Computed values

Within rev-vdW-DF2, acetone adsorbed on bare Ru(0001) (coverage 0.99 per nm², intact) (remark: the same calculation in r2SCAN+rVV10 missed its lab check) is found to have an E_slab+ads − E_slab − E_ads,free of -1.04 eV.